First-principles data

Sr2InRuO6 (space group No. 14), 600 K by r2SCAN => third-order anharmonic force in classically sampled thermal configurations as a percent of the harmonic force 22, four-phonon scattering as a percentage of all scattering of heat-carrying phonons 17, 100 × κ_C/(κ_P + κ_C) 32
Li3P7 (space group No. 19), 300 K by r2SCAN => third-order anharmonic force in classically sampled thermal configurations as a percent of the harmonic force 18, four-phonon scattering as a percentage of all scattering of heat-carrying phonons 22, 100 × κ_C/(κ_P + κ_C) 34
potassium electro-sodalite (K4Al3Si3O12), 600 K by r2SCAN => third-order anharmonic force in classically sampled thermal configurations as a percent of the harmonic force 21, four-phonon scattering as a percentage of all scattering of heat-carrying phonons 18, 100 × κ_C/(κ_P + κ_C) 47
rhombohedral Sb2Te3 (space group No. 166), 300 K by r2SCAN+rVV10 => third-order anharmonic force in classically sampled thermal configurations as a percent of the harmonic force 21, four-phonon scattering as a percentage of all scattering of heat-carrying phonons 9, 100 × κ_C/(κ_P + κ_C) 10